crystal  space group  system  functional  result
huntite-type yttrium gallium borate (31-42) surface  -  -  r²SCAN  surface energy σ 1.25 J/m2
KNbO(P2O7)  P21/c  (001) surface  r²SCAN  surface energy σ 0.33 J/m2
monoclinic TiNb2C2  C2/c  -  r²SCAN  computed energy band gap 0.00 eV
tetragonal MgGa2SiN4  I-42m  -  r2SCAN+rVV10  ε(0) 9.0